orthorhombic dicadmium stannate, substitutional selenium on the oxygen site (SeO) (5-fold site), 1 out of 16 by r2SCAN -> ΔE_sub 3.23 eV
Al4Mo2Sc in #139 by r2SCAN -> average volume per atom 16.5 Å3/atom
Ti4RuFe3 in P4/mmm, (110) surface, 8.4 Å film by r2SCAN -> average distance from each atom to its closest neighbor 2.475 Å, slab thickness between the outermost nuclei 6.397 Å, minimum interatomic distance 2.364 Å
AlMn2Mo in #123, (110)-oriented surface, 8.3-Å-thick slab by r2SCAN (remark: doubtful) -> density of electronic states g(E) within roughly 0.2 eV on either side of the Fermi level 0.651 states/eV per atom, spin polarisation near the Fermi level -0.23 %, largest atomic spin magnetic moment 3.688 Bohr magnetons
CoBaSe2O8 in #148, substitutional nitrogen on the oxygen site (NO) (4-fold site), 1 out of 24 by HSE06 -> ΔE_sub 5.45 eV
Sc8CS4 in #166 by LDA -> density of electronic states g(E) within roughly 0.4 eV on either side of the Fermi level 0.591 states/eV per atom
RhLiTlKF6 in #216 by SevenNet-0 (machine-learned potential) -> transverse sound velocity vt of the polycrystalline aggregate 1.621 km s⁻¹, elastic Debye temperature θD 224.1 K
LuSb2O4Cl in P4/mmm, neutral Cl vacancy, 32-atom cell by r²SCAN+D3(BJ) (remark: doubtful) -> total spin magnetic moment of the cell 0.065 Bohr magnetons, largest atomic spin magnetic moment 0.002 Bohr magnetons
Tl3SeF in #11 by r2SCAN -> a 7.752 Å, cell length b 4.266 Å, lattice parameter c 8.822 Å, crystal density 8.143 g/cm^3, average distance from each atom to its closest neighbor 2.772 Å, lattice angle β of the conventional cell 96.27 °
Co3W in #59 by PBEsol -> net magnetic moment μ 0.28 μB/atom
CoZrSi in #62, (001)-oriented surface, 7.0-Å-thick slab by HSE06 (remark: doubtful: it includes the strain energy of another functional's geometry) -> γ_surf 2.76 J/m^2
Sn3Au2Pd in #167 by HSE06 -> density of electronic states g(E) within roughly 0.4 eV on either side of the Fermi level 0.305 states/eV per atom